Simulation summary

A-La2O3, Cu_La | HSE06 hybrid DFT | distance from the Cu atom to its nearest neighbour, O (charge +4): 1.84 Å | displacement of the Cu atom from the lattice site (charge +4): 1.02 Å | distance from the Cu atom to its nearest neighbour, O (charge +3): 1.84 Å | displacement of the Cu atom from the lattice site (charge +3): 1.06 Å | distance from the Cu atom to its nearest neighbour, O (charge +2): 1.84 Å | displacement of the Cu atom from the lattice site (charge +2): 1.03 Å